Simulation summary

Calculations on ZrPt2S4Se2 [Cm, no. 8] with r2SCAN+rVV10 yield a formation energy of -0.9 eV atom⁻¹.
With MACE-MPA-0 (machine-learned potential), we obtain for ZnSiPAs [Cc, no. 9] a formation energy of -0.3 eV atom⁻¹.
With PBEsol+D3, we obtain for SrBeSi2As4 [I-4, no. 82] (remark: doubtful: it relaxed to a cell whose proportions differ from the given one's by over 8%) a formation energy of -0.2 eV atom⁻¹.
With SevenNet-0 (machine-learned potential), we obtain for BaIrNiAs2 [I-4m2, no. 119] a formation energy of -0.7 eV atom⁻¹.
With LAK, we obtain for LaLuV2O8 [I-4m2, no. 119] (remark: doubtful: it includes the strain energy of another functional's geometry) a formation energy of -3.3 eV atom⁻¹.
With r2SCAN+SOC, we obtain for ordered Hg0.25Zn0.75Se [P3m1, no. 156] (remark: doubtful: it includes the strain energy of another functional's geometry) a formation energy of -0.7 eV atom⁻¹.
Calculations on Cs2TeI4 [I4/mmm] with PET-MAD-S 1.6 (machine-learned potential) yield a formation energy of -1.2 eV atom⁻¹.
Calculations on InGa2N2As [Imm2, no. 44] with DFT (LDA) (remark: doubtful: it includes the strain energy of another functional's geometry) yield a formation energy of -0.2 eV atom⁻¹.
With DFT-HSE06, we obtain for RbPI6 [C2/m, no. 12] (remark: doubtful: it includes the strain energy of another functional's geometry) a formation energy of -0.4 eV atom⁻¹.
Calculations on Ti6Mn3TlSn2 [Cmmm, no. 65] with DFT (LDA) yield a formation energy of -0.3 eV atom⁻¹.
Calculations on NbCu5 [Cmmm, no. 65] with r2SCAN+rVV10 yield a formation energy of 0.1 eV atom⁻¹.
With DFT-PBEsol, we obtain for Mg2HfZrN4 [P2/m, no. 10] a formation energy of -1.6 eV atom⁻¹.
Calculations on Rh2CuAl3 [Cmmm, no. 65] with r2SCAN-L yield a formation energy of -0.8 eV atom⁻¹.
Calculations on ordered PbS0.25Se0.75 [R3m, no. 160] with DFT-PBEsol yield a formation energy of -0.3 eV atom⁻¹.
With DFT-HSE06, we obtain for BaNiRhP2 [I-4m2, no. 119] a formation energy of -0.9 eV atom⁻¹.
Calculations on Nb2TaRh [P4/mmm, no. 123] with DFT-PBEsol yield a formation energy of -0.2 eV atom⁻¹.
With DFT-r2SCAN, we obtain for BaCaAu2P2 [P-3m1] a formation energy of -1.0 eV atom⁻¹.
With DFT-r2SCAN, we obtain for Ca3PbGa4O10 [P1, no. 1] a formation energy of -2.4 eV atom⁻¹.
Calculations on LiTiPtIn [F-43m] with RPA@r2SCAN yield a formation energy of -0.7 eV atom⁻¹.
With HSE06+D3(BJ), we obtain for BiN2F5 [Immm, no. 71] a formation energy of -1.3 eV atom⁻¹.
Calculations on Sn2As2STe4 [P-3m1] with r2SCAN-L (remark: doubtful: it includes the strain energy of another functional's geometry) yield a formation energy of -0.1 eV atom⁻¹.
With PBEsol+D3(BJ), we obtain for Cd6Se2TeS3 [P1, no. 1] (remark: doubtful: it includes the strain energy of another functional's geometry) a formation energy of -0.5 eV atom⁻¹.
With DFT (LDA), we obtain for Nb2VB4 [Immm, no. 71] (remark: doubtful: it includes the strain energy of another functional's geometry) a formation energy of -0.8 eV atom⁻¹.
Calculations on TaNb3As2P2 [Cm] with DFT-r2SCAN yield a formation energy of -0.9 eV atom⁻¹.
With DFT-r2SCAN, we obtain for Hf3ZrCN3 [P4/mmm, no. 123] a formation energy of -1.7 eV atom⁻¹.
With DFT-HSE06, we obtain for Nb2V3Al [R-3m, no. 166] a formation energy of -0.2 eV atom⁻¹.
Calculations on SrPd2As2 [I4/mmm, no. 139] with RPA@PBEsol (remark: doubtful: it includes the strain energy of another functional's geometry) yield a formation energy of -0.8 eV atom⁻¹.
Calculations on KTlS [P3m1, no. 156] with PET-OMat-S (machine-learned potential) yield a formation energy of -0.7 eV atom⁻¹.
With DFT-r2SCAN, we obtain for TaMoW2 [Fm-3m, no. 225] a formation energy of -0.1 eV atom⁻¹.
With DFT-PBEsol, we obtain for HfNbMoN3 [P312, no. 149] a formation energy of -1.1 eV atom⁻¹.
Calculations on Ti4Pt4SnSi3 [P-43m] with TM yield a formation energy of -0.9 eV atom⁻¹.
With DFT-HSE06, we obtain for Nb2MoRu4Rh [P4/mmm] a formation energy of -0.2 eV atom⁻¹.